DFT results

[r2SCANh] O6SnSr2Ti (space group I4/m, No. 87), +0.8% uniaxial strain along [100]: calculated band gap Eg = 4.4 eV
[rev-vdW-DF2] YLu3Ni4Sb4 (space group P-43m), at 12 GPa: calculated band gap Eg = 0.2 eV
[GW (G0W0 from PBE)] O4SiSn (space group Cmmm, No. 65), -1.6% biaxial strain in the (100) plane: calculated band gap Eg = 4.0 eV
[HSE06@PBE] HfO4Zr (space group C2/m, No. 12): calculated band gap Eg = 5.4 eV
[LAK] HfGeSi2O8 (space group P1): calculated band gap Eg = 4.8 eV
[DFT (LDA)] Si7Sn (space group P2_1/m, No. 11), +1.6% uniaxial strain along [001]: calculated band gap Eg = 0.0 eV
[HSE03] CaMnAsBi (space group I4/mmm), +4.5% biaxial strain in the (001) plane (remark: doubtful: the step to a band edge, which was taken from another method's bands, may not hold here): calculated band gap Eg = 0.6 eV
[DFT-HSE06] CdPbS2 (space group P3m1, No. 156), at 1 GPa: calculated band gap Eg = 1.8 eV